{"compound": "In5GaP3As3", "space_group": "Pm, #6", "system": "point defect Ga_P (q = 0) (site 2 of 3), 24-atom supercell, referenced to the pure elements", "method": "SOGGA", "remark": "doubtful", "defect formation energy [eV]": 1.81}
{"compound": "La2Y4Sn3O2", "space_group": "I4/mmm, #139", "system": "point defect Va_O (q = 0), 33-atom supercell, referenced to the pure elements", "method": "WC", "remark": "doubtful: it includes the strain energy of another functional's geometry", "defect formation energy [eV]": 6.75}